compound, system, theory, ⟨r(Ni–N_amine)⟩ [Å], Ni–water bond distance (avg.) [Å], number of H-bonds donated to outer-shell waters, number of hydrogen bonds donated to the solute by outer-shell water molecules
aqueous [Ni(C6H18N4)(H2O)2]²⁺, "octahedral, triplet, ligand bound by 4 amine N; ligand, in any protonation state: triethylenetetramine", B3LYP-D4/C-PCM with 12 explicit outer waters, 2.116, 2.159, 6, 2